Simulation summary

Calculations on Ca on Al's site next to Mg on Al's site in wurtzite AlN in P63mc (charge -1, spin 1/2, about Cs symmetry, nucleus: Al with 4 N at 1.86 to 1.89 Å, 1.86 Å from the atom with the most spin, mean of 2 alike) with HSE06 yield a quadrupole coupling eQVzz/h of ²⁷Al of -4.13 MHz, a field-gradient asymmetry η of 0.76, a net spin on the atom (in its Voronoi cell) of -0.002 electrons, a net s spin on the atom (in its PAW sphere) of -0.003 electrons, a net p spin on the atom (in its PAW sphere) of -0.006 electrons and a net d spin on the atom (in its PAW sphere) of 0.004 electrons.